Computed values

crystal, system, theory, remark, result
otherwise H-covered 4H-SiC(11-20), "reaction SiCl4(g) → SiCl3* + Cl* (dissociative adsorption; SiCl3 goes to the C atom and Cl to the Si atom) at two bonded surface atoms (bare Si and bare C), 1.07 nm² cell", rev-vdW-DF2//r2SCAN+rVV10, r2SCAN+rVV10 missed its lab check on barriers, activation barrier (from the adsorbed state) 0.42 eV; transition-state energy (relative to the separated reactants) -0.02 eV; reverse barrier 1.44 eV; overall barrier (largest rise from any state to a later one) 0.42 eV
adsorbate-free InP(110), "reaction HfCl4 → HfCl3* + Cl* (dissociative adsorption), 1.47 nm² cell", ωB97M-V//r2SCAN+rVV10, r2SCAN+rVV10 missed its lab check on barriers, activation barrier (from the adsorbed state) 0.50 eV; transition-state energy (relative to the separated reactants) -1.08 eV; reverse barrier 0.08 eV
"clean dimer-reconstructed Si(001)-2×1, four dimers per supercell", "reaction GeH4(g) → GeH3* + H* (dissociative adsorption) at the two atoms of one dimer (bare Si and bare Si), 1.18 nm² cell", HSE06-D3(BJ)//r2SCAN+rVV10, r2SCAN+rVV10 missed its lab check on barriers, activation barrier (from the adsorbed state) 0.39 eV; transition-state energy (relative to the separated reactants) -0.20 eV; reverse barrier 2.22 eV; overall barrier (largest rise from any state to a later one) 0.39 eV
"NH2/NH-terminated a-Si3N4 (4.3 NH2 nm⁻², 4.3 NH nm⁻²)", "etch step (*N)2(*NH)Si(NH2) + H2O(g) → (*N)(*NH)Si(NH2)(OH) + *NH (H2O breaking the Si-N back bond (to *N)), at the Si that starts bonded to N at 1.71, N at 1.71, N at 1.81 and N at 1.85 Å, whose 1.85 Å bond breaks, 1.16 nm² cell", r2SCAN+rVV10, "this method missed its lab check on barriers; a higher saddle may lie on the way; its edge-sharing tetrahedra may be unusually reactive; one patch of a glass that a learned potential made; one site of one small amorphous model; the surface is metastable, as it has a lower form", activation barrier (from the adsorbed state) 1.45 eV; transition-state energy (relative to the separated reactants) 0.72 eV; reverse barrier 2.73 eV
amorphous SiO2 with 4.1 OH per nm², "reaction OH* + CF3C2H4SH → C3H4F3S* + H2O, 1.45 nm² cell", optB88-vdW//r2SCAN+rVV10, r2SCAN+rVV10 missed its lab check on barriers; an unconfirmed saddle; one patch of a glass that a learned potential made; the slab has a lower form, activation barrier (from the adsorbed state) 1.44 eV; transition-state energy (relative to the separated reactants) 0.49 eV
bare Mo(110) slab, "reaction HfCl4 → HfCl3* + Cl*, 1.12 nm² cell", RPBE//r2SCAN+rVV10, r2SCAN+rVV10 missed its lab check on barriers; an unconfirmed saddle, activation barrier (from the adsorbed state) 0.07 eV; transition-state energy (relative to the separated reactants) -0.92 eV
hydroxylated m-HfO2(001) with 7.6 bridging OH groups per nm², "reaction O-H* + (O)2HfCl2* → (O)3HfCl* + HCl (later ligand exchange; following O-H* + HfCl4 → O-HfCl3* + HCl and then O-H* + O-HfCl3* → (O)2HfCl2* + HCl; the grafted Hf is bonded to three O of the surface; one surface proton has also moved), 1.06 nm² cell", r2SCAN+rVV10, this method missed its lab check on barriers; may be largely strain; the saddle may be that of another motion, "activation barrier 1.56 eV; reverse barrier (from an intermediate) 0.46 eV; overall barrier (largest rise from any state to a later one, desorption included) 1.88 eV"
"hydroxylated monoclinic ZrO2(-111), with 4.5 bridging OH per nm²", "reaction O-H* + SiH2(NEt2)2 → O-SiH2(NEt2)* + HNEt2 (first ligand exchange), 1.33 nm² cell", ωB97M-V//r2SCAN+rVV10, r2SCAN+rVV10 missed its lab check on barriers; a higher saddle may lie on the way, "activation barrier (from the adsorbed state) 0.53 eV; transition-state energy (relative to the separated reactants) -1.48 eV; overall barrier (largest rise from any state to a later one, desorption included) 1.41 eV"
a-Ta2O5 (4.7 OH/nm²), "reaction O-H* + MoO2Br2 → O-MoO2Br* + HBr, 1.27 nm² cell", optB88-vdW//r2SCAN+rVV10, r2SCAN+rVV10 missed its lab check on barriers; a lower path may exist; includes a surface proton's move; one patch of a glass that a learned potential made; the slab has a lower form, activation barrier (from the adsorbed state) 0.51 eV
Si0.5Ge0.5(100) (2×1) reconstruction with one H on each atom of the dimers, "etch step (*Ge)2(*GeH)SiF + HF(g) + H2O(g) → (*Ge)2SiF2 + *GeH2 + H2O(g) (HF breaking the Si-Ge dimer bond, with H2O as the proton's relay), at a site where one Si atom starts bonded to F at 1.61, Ge at 2.38, Ge at 2.39, Ge at 2.45 Å, 1.22 nm² cell", HSE06-D3(BJ)//r2SCAN+rVV10, r2SCAN+rVV10 missed its lab check on barriers; a higher saddle may lie on the way; a lower path may exist; one random arrangement of the alloy; the saddle covers only a later part of the step, activation barrier (from the adsorbed state) 0.95 eV; transition-state energy (relative to the separated reactants) 0.16 eV
(111) surface of gold carrying 3.4 F per nm² on the terrace, "etch step *AuF2 + *F → AuF3(g) (the Au is an adatom, and takes F from the terrace), 1.16 nm² cell", r2SCAN+rVV10, not checked against measurements; a higher saddle may lie on the way, "activation barrier 0.84 eV; reverse barrier (from the adsorbed products) 0.20 eV; overall barrier (largest rise from any state to a later one, desorption included) 3.47 eV"
"clean Si(001)-2×1, with its top layer of Sb", "reaction Ge (adatom) + Sb (top layer) → Ge (top layer) + Sb (adatom) (an adatom's exchange into the top layer), 2.36 nm² cell", RPBE//r2SCAN+rVV10, not checked against measurements, activation barrier 0.74 eV; reverse barrier 0.54 eV
(111) surface of germanium with every outermost atom terminated by a single hydrogen atom, "etch step (*Ge)3Ge(OH) + HF(g) → (*Ge)2GeF(OH) + *GeH (HF breaking the Ge-Ge back bond), 1.25 nm² cell", RPBE//r2SCAN+rVV10, r2SCAN+rVV10 missed its lab check on barriers, activation barrier (from the adsorbed state) 2.23 eV; reverse barrier 1.22 eV
"bare Pnma-NiSi(010) (b < a, c)", "reaction MoOCl4 → MoOCl3* + Cl*, 1.13 nm² cell", rev-vdW-DF2//r2SCAN+rVV10, r2SCAN+rVV10 missed its lab check on barriers; a structure isn't fully relaxed; the path was followed in a higher electronic state; the slab has a lower form, activation barrier (from the adsorbed state) 0.05 eV; transition-state energy (relative to the separated reactants) -3.59 eV
amorphous TiO2 with 4.1 OH per nm², "reaction O-H* + Ru(C6H6)(chd) → O-Ru(chd)(C6H6·H)* (Ru(C6H6)(chd) = (benzene)(1,3-cyclohexadiene)ruthenium), 1.46 nm² cell", r2SCAN+rVV10, this method missed its lab check on barriers; a lower path may exist; one patch of a glass that a learned potential made, activation barrier (from the adsorbed state) 1.37 eV; transition-state energy (relative to the separated reactants) 0.25 eV
clean Si(001)-2×1 having a lone gallium atom in the subsurface position just under the site, "reaction BH3(g) → BH2* + H* (dissociative adsorption) at the two atoms of one dimer (bare Si and bare Si), 2.36 nm² cell", r2SCAN+rVV10, this method missed its lab check on barriers, activation barrier (from the adsorbed state) 0.11 eV; transition-state energy (relative to the separated reactants) -2.09 eV; reverse barrier 0.02 eV